According to DFT (r2SCAN), arsenopyrite iron arsenide sulfide (ε_biax = +2% in the (100) plane) has a theoretical band gap of 0.9 eV. In experiments on unstrained FeAsS (P21/c), the band gap is 0.78 eV. According to MACE-MPA-0 (machine-learned potential), Ba2ScTaO6 (barium scandium tantalum oxide) in Pmm2, #25 (-3% uniaxial deformation along [100]) has an energy relative to the unstrained cell of 10.76 meV/atom and a uniaxial stress, positive in tension of -8.080 GPa. According to rigid-ion Morse (force field), ordered Zr0.25Ti0.75O2 in C222, #21 (ε_biax = +2.4% in the (010) plane) has an energy relative to the unstrained cell of 13.66 meV/atom and a mean in-plane stress, positive in tension of 7.337 GPa. According to hybrid DFT (HSE06), a 2D form of chromic bromide (biaxially strained in plane by +1.5%) has a theoretical band gap of 2.9 eV.